DFT results

formula	theory	remark	reaction enthalpy at 298 K [eV]
Pt(CH3)2(CO)2(g) + O2(g) → Pt(s) + 4 CO(g) + 3 H2(g)	ωB97M-V with measured sublimation enthalpies	this method missed its lab check	-2.33
the reaction MoOCl4(g) + 2 Al(CH3)3(g) → Mo(s) + 2 Al(CH3)Cl2(g) + CO(g) + 3 CH4(g)	ωB97M(2) with measured sublimation enthalpies	the same calculation in ωB97M-V missed its lab check	-5.06